crystal  space group  case  theory  result
titanium monoxide  Pm, monoclinic  -  LDA  N(E) within ~0.4 eV of EF 0.321 states/eV per atom
La3Al4Si6  P-3m1  -  HSE06  N(E) within ~0.4 eV of EF 0.287 states/eV per atom
scandium platinum copper silicide (Sc2Pt3CuSi4)  P-4m2, tetragonal  Sc_Pt (q = 0) center (5-fold site), 40-site supercell  r2SCAN+D3(BJ)  N(E) within ~0.4 eV of EF 0.410 states/eV per atom
Nb2SSeSi  P3m1, trigonal  -  r2SCAN+D3(BJ)  N(E) within ~0.4 eV of EF 0.398 states/eV per atom
hP12-tungsten diboride  -  Bi_W center, 6.25% Bi-doped  PBEsol  N(E) within ~0.4 eV of EF 0.281 states/eV per atom
intermetallic ScPtAl  Pnma, orthorhombic  -  r2SCAN  N(E) within ~0.4 eV of EF 0.490 states/eV per atom
NbPdSi  Pnma  -  r2SCAN+SOC  N(E) within ~0.4 eV of EF 0.528 states/eV per atom
half-Heusler MgCuSb  F-43m  -  PBEsol  N(E) within ~0.4 eV of EF 0.141 states/eV per atom
intermetallic La2GaAl7  P4mm, tetragonal  -  HSE06  N(E) within ~0.4 eV of EF 0.372 states/eV per atom
scandium monotelluride  P4/nmm, tetragonal  Te_i (q = 0) center, 32-site supercell  r2SCAN  N(E) within ~0.4 eV of EF 0.647 states/eV per atom
S7SeVW3  Pm, monoclinic  v_S (q = 0) center (site 1 of 7), 24-site supercell  HSE06+D3(BJ)  N(E) within ~0.4 eV of EF 0.086 states/eV per atom; spin polarisation of the electronic states near the Fermi level -51.13 %; total magnetic moment per cell 1.98 μ_B; maximum atom-resolved spin moment 1.213 μ_B
Cu  C2/m  Pt substituting for Cu (site 1 of 2), 1 in 27  WC  N(E) within ~0.4 eV of EF 0.269 states/eV per atom